Calculated properties

tetragonal Li3BaMg (No. 107); r2SCAN meta-GGA; magnetization M: 0.0 Bohr magnetons per atom
rhombohedral Rb6(As2O7)(ClO4)2 (No. 166); r²SCAN+rVV10; magnetization M: 0.0 Bohr magnetons per atom
orthorhombic InOF (No. 70); HSE06 hybrid DFT; formation energy from the elements: -2.1 eV/atom
monoclinic LaB2O4Cl (No. 5), gap: HSE06, wavelength: 589, thickness: 500; r2SCAN meta-GGA; computed Kane energy at the minimum direct band gap: 0.00 eV
triclinic LiMgGaH6 (No. 2); r2SCAN meta-GGA; magnetization M: 0.0 Bohr magnetons per atom
cubic CsPb (No. 221); DFT (PBE); max. atomic moment: 1.81 μ_B; magnetization: 0.27 T
Ca4Nb2O9 (P3); HSE06 hybrid DFT; computed minimum direct energy gap: 5.10 eV
monoclinic Na5Cu2Ni3O10 (No. 12); r²SCAN+U; formation energy from the elements: -1.3 eV/atom
tetragonal La2Co2O3Se2 (No. 139); r2SCAN meta-GGA; computed minimum direct energy gap: 0.95 eV
trigonal CaBe2As2 (No. 164); r2SCAN meta-GGA; formation energy from the elements: -0.8 eV/atom
tetragonal SrMg2Pd2 (No. 139); r2SCAN meta-GGA; magnetization M: 0.0 Bohr magnetons per atom
monoclinic NaFe2O4 (No. 8); r2SCAN meta-GGA; ρ: 4.18 g/cm^3; decomposition energy ΔE_d (compound minus competing phases): 101 meV per atom; cohesive energy (E_coh): 4.66 eV/atom
orthorhombic K5BeO3I (No. 46); r2SCAN meta-GGA; formation energy from the elements: -1.7 eV/atom
monoclinic AgPbAsSe3 (No. 8); r²SCAN+rVV10; volume: 24 Å3/atom
tetragonal TaNbSe (No. 129); r²SCAN+rVV10; volume: 19 Å3/atom
cubic CsTaO3 (No. 221); r²SCANh; volume: 14 Å3/atom